- rhombohedral Hg2GeS [R3m, #160]: r²SCAN with spin–orbit coupling SOC-induced valence-band spin splitting 8 meV, conduction-band spin splitting 33 meV
- orthorhombic Ba5Ta2O10 [Cmc2_1, #36]: r²SCAN with spin–orbit coupling SOC-induced valence-band spin splitting 4 meV, conduction-band spin splitting 0.00 meV, conduction-band spin-splitting coefficient α 0.08 eV Å
- hexagonal CaAgAs [P6_3mc, #186]: r²SCAN with spin–orbit coupling SOC-induced valence-band spin splitting 0.00 meV, conduction-band spin splitting 6 meV, conduction-band spin-splitting coefficient α 0.77 eV Å
- monoclinic RbCaVS4 [P2_1/m, #11]: r²SCAN with spin–orbit coupling SOC-induced valence-band spin splitting 0.00 meV, spin-splitting coefficient α_VB 0.00 eV Å, conduction-band spin splitting 0.00 meV, conduction-band spin-splitting coefficient α 0.00 eV Å
- triclinic C11H9ClN2 [P-1, #2]: r²SCAN with spin–orbit coupling SOC-induced valence-band spin splitting 0.00 meV, spin-splitting coefficient α_VB 0.00 eV Å, conduction-band spin splitting 0.00 meV, conduction-band spin-splitting coefficient α 0.00 eV Å
- rhombohedral bismuth triiodide: r²SCAN with spin–orbit coupling SOC-induced valence-band spin splitting 0.00 meV, spin-splitting coefficient α_VB 0.00 eV Å, conduction-band spin splitting 0.00 meV, conduction-band spin-splitting coefficient α 0.00 eV Å
- Sr2Zn2O2SeS [P3m1]: r²SCAN with spin–orbit coupling SOC-induced valence-band spin splitting 0.00 meV, conduction-band spin splitting 0.00 meV
- Cs2LiYBr6 [R-3m]: r²SCAN with spin–orbit coupling SOC-induced valence-band spin splitting 0.00 meV, spin-splitting coefficient α_VB 0.00 eV Å, conduction-band spin splitting 0.00 meV, conduction-band spin-splitting coefficient α 0.00 eV Å
- orthorhombic Cs2PdBi2 [Cmcm, #63]: r²SCAN with spin–orbit coupling SOC-induced valence-band spin splitting 0.00 meV, spin-splitting coefficient α_VB 0.00 eV Å, conduction-band spin splitting 0.00 meV, conduction-band spin-splitting coefficient α 0.00 eV Å
- Tl2AgScCl6 [R-3]: r²SCAN with spin–orbit coupling SOC-induced valence-band spin splitting 0.00 meV, spin-splitting coefficient α_VB 0.00 eV Å, conduction-band spin splitting 0.00 meV, conduction-band spin-splitting coefficient α 0.00 eV Å
- K2CuVS4 [Fddd]: r²SCAN with spin–orbit coupling SOC-induced valence-band spin splitting 0.00 meV, spin-splitting coefficient α_VB 0.00 eV Å, conduction-band spin splitting 0.00 meV, conduction-band spin-splitting coefficient α 0.00 eV Å
- monoclinic ordered K2AuI0.5Br0.5 [P2/m, #10]: r²SCAN with spin–orbit coupling SOC-induced valence-band spin splitting 0.00 meV, spin-splitting coefficient α_VB 0.00 eV Å, conduction-band spin splitting 0.00 meV, conduction-band spin-splitting coefficient α 0.00 eV Å
- orthorhombic Cu2GeSe2S [Cmc2_1, #36]: r²SCAN with spin–orbit coupling SOC-induced valence-band spin splitting 18 meV, spin-splitting coefficient α_VB 0.44 eV Å, conduction-band spin splitting 18 meV, conduction-band spin-splitting coefficient α 0.82 eV Å
- orthorhombic NaSrBr2Cl [Cmcm, #63]: r²SCAN with spin–orbit coupling SOC-induced valence-band spin splitting 0.00 meV, spin-splitting coefficient α_VB 0.00 eV Å, conduction-band spin splitting 0.00 meV, conduction-band spin-splitting coefficient α 0.00 eV Å
- Ag3TaSe2S2 [Cmm2]: r²SCAN with spin–orbit coupling SOC-induced valence-band spin splitting 5 meV, spin-splitting coefficient α_VB 0.17 eV Å, conduction-band spin splitting 0.00 meV
- triclinic K4InO3 [P-1, #2]: r²SCAN with spin–orbit coupling SOC-induced valence-band spin splitting 0.00 meV, spin-splitting coefficient α_VB 0.00 eV Å, conduction-band spin splitting 0.00 meV, conduction-band spin-splitting coefficient α 0.00 eV Å
- monoclinic Cd(BF4)2 [C2/c, #15]: r²SCAN with spin–orbit coupling SOC-induced valence-band spin splitting 0.00 meV, spin-splitting coefficient α_VB 0.00 eV Å, conduction-band spin splitting 0.00 meV, conduction-band spin-splitting coefficient α 0.00 eV Å
- triclinic ZnTiSb2O6 [P1, #1]: r²SCAN with spin–orbit coupling SOC-induced valence-band spin splitting 9 meV, conduction-band spin splitting 0.00 meV, conduction-band spin-splitting coefficient α 0.09 eV Å
- Ba3LaRhO6 [R-3c]: r²SCAN with spin–orbit coupling SOC-induced valence-band spin splitting 0.00 meV, spin-splitting coefficient α_VB 0.00 eV Å, conduction-band spin splitting 0.00 meV, conduction-band spin-splitting coefficient α 0.00 eV Å
- trigonal zinc sulfide [P3m1, #156]: r²SCAN with spin–orbit coupling SOC-induced valence-band spin splitting 0.00 meV, conduction-band spin splitting 0.00 meV
- rhombohedral CaZnAsBr [R-3m, #166]: r²SCAN with spin–orbit coupling SOC-induced valence-band spin splitting 0.00 meV, spin-splitting coefficient α_VB 0.00 eV Å, conduction-band spin splitting 0.00 meV, conduction-band spin-splitting coefficient α 0.00 eV Å
- monoclinic C5H12BrNO [P2_1/m, #11]: r²SCAN with spin–orbit coupling SOC-induced valence-band spin splitting 0.00 meV, spin-splitting coefficient α_VB 0.00 eV Å, conduction-band spin splitting 0.00 meV, conduction-band spin-splitting coefficient α 0.00 eV Å
- monoclinic SrCuScS3 [P2_1/m, #11]: r²SCAN with spin–orbit coupling SOC-induced valence-band spin splitting 0.00 meV, spin-splitting coefficient α_VB 0.00 eV Å, conduction-band spin splitting 0.00 meV, conduction-band spin-splitting coefficient α 0.00 eV Å
- monoclinic LaMoBO6 [P2_1/c, #14]: r²SCAN with spin–orbit coupling SOC-induced valence-band spin splitting 0.00 meV, spin-splitting coefficient α_VB 0.00 eV Å, conduction-band spin splitting 0.00 meV, conduction-band spin-splitting coefficient α 0.00 eV Å